First-principles data

FrSnSb (P63mc) by r²SCAN+rVV10 => hole mass (in the ab plane) 0.40 m_e, hole mass (along c) 0.11 m_e